* Hf(NH)I/HfN(100) with mixed Hf/N termination: RPBE//rev-vdW-DF2 (remark: the same calculation in rev-vdW-DF2 missed its lab check; the program warned about an electronic state) formation energy relative to Hf(s), HI(g), NH3(g) and H2(g) -2.45 eV
* atomic H adsorbed on Mo(110) precovered with 9.1 O per nm², 1.75 nm² cell: RPBE//rev-vdW-DF2 (remark: the same calculation in rev-vdW-DF2 missed its lab check on clean surfaces) E_f [reference species: H2(g)] -0.40 eV